bilayer of GaSe-type GaInSe2 (Se-Ga-In-Se from the bottom) on SnSe2 in AbC CaaC stacking, stacking listed bottom to top, anions in uppercase, layers strained to a common in-plane lattice constant
functional: optB86b-vdW
remark: not checked against measurements; sensitive to the choice of valence shells
energy relative to AbC AbbA stacking: 93.97 meV per unit cell
interlayer spacing between the facing atomic planes: 3.805 Å

bilayer of GaSe-type GaInS2 (S-In-Ga-S from the bottom) on SnSe2 with its upper layer shifted 5/6 of the cell's long diagonal from AbC CaaC stacking, stacking written bottom first, anion sites capitalized, strained to a common cell, AbC AbbA stacking sits at 1/3
functional: r²SCAN+rVV10
remark: not checked against measurements
energy relative to AbC AbbA stacking: 45.14 meV per unit cell
interlayer spacing between the facing atomic planes: 3.513 Å
electrostatic potential step (vacuum above minus below): 332.3 mV